Within r2SCAN meta-GGA, Cu₂AuIn₄ (R3̄m) is found to have a unscreened plasma energy of free electrons of 7.66 eV, a least unscreened plasma energy over polarisations of 6.93 eV, a lowest plasmon of 11.05 eV, a plasmonic quality −ε1/ε2 at 633 nm of 1.0, a sunlight absorbed by an opaque piece of 19 % and a daylight through a 10 nm film of 17 %.

LiPtRhO₄ (Imma) was studied in r2SCAN meta-GGA, where its r2SCAN gap without the coupling equals 1.45 eV.

Zr₃ZnC₂ (P6₃/mmc) was studied in r2SCAN meta-GGA (remark: metallic, and in good metals electrons carry most of the heat), where its bulk over shear modulus equals 1.98, its longitudinal sound speed equals 6.00 km/s, its transverse sound speed equals 3.29 km/s, its mean sound speed equals 3.67 km/s, its Debye temperature equals 436 K and its minimum lattice thermal conductivity equals 1.1 W/(m K).

Within r2SCAN meta-GGA, TlAcO₃ (P2₁/m) is found to have an electron mass (along b) of 0.40 m_e, an electron mass (at 5° from the normal to the bc plane) of 0.45 m_e and an electron mass (at 5° from c) of 0.48 m_e.

Within r2SCAN meta-GGA, ordered Ba₀.₇₅Ca₀.₂₅Ga (C2/m) is found to have a resistivity times mean free path along worst axis of 60.6 ×10⁻¹⁶ Ω m² and a spin polarisation of current of 14 %.

Within r2SCAN meta-GGA, Nb₃V₃Ir₂ (R32) is found to have a quadrupole coupling size (V) of 0.314 MHz and a highest NQR line (V) of 0.062 MHz.

Y2PdCu2 (C2/m) was studied in r2SCAN meta-GGA, where its absorption of a small sphere in water (400 to 700 nm) equals 23 μm²/μm³ and its absorption of a small sphere in water (700 to 1350 nm) equals 5.4 μm²/μm³.

Within r²SCAN+rVV10, Sr2Au2Bi (Immm) is found to have an electrons per atom (filled shells, Au 5d) of 9.8, a band centre from the Fermi level (filled shells, Au 5d) of -4.87 eV, an electrons per atom (filled shells, Bi 6s) of 1.9, a band centre from the Fermi level (filled shells, Bi 6s) of -11.25 eV, an electrons per atom (filled shells, Bi 6p) of 4.3 and a band centre from the Fermi level (filled shells, Bi 6p) of -2.65 eV.